First-principles data

Si3N4(0001) (β phase, OH: 6.0 nm⁻², NH: 6.0 nm⁻²), N atom (in C10H31N5Ta, which has no bond to the surface; bonded to 2 C and Ta; one of 4 alike) of reacted Ta(NMe2)5 (turned into C10H31N5Ta (with H from the slab, with no bond to the surface)), surface coverage 0.67 nm⁻²
functional: r²SCAN ΔSCF on r²SCAN+rVV10 geometries
remark: not checked against measurements; the surface is metastable, as it has a lower form; other products may be lower
N 1s binding energy shift with respect to N bonded to 2 C and Ta in gaseous pentakis(dimethylamido)tantalum, average of 5 such atoms: 1.61 eV
initial-state contribution to the N 1s core-level binding-energy shift relative to N bonded to 2 C and Ta in gaseous Ta(NMe2)5, averaged over 5 such atoms: 2.31 eV
final-state contribution to the N 1s core-level shift vs. N bonded to 2 C and Ta in gas-phase Ta(NMe2)5, averaged over 5 such atoms: -0.70 eV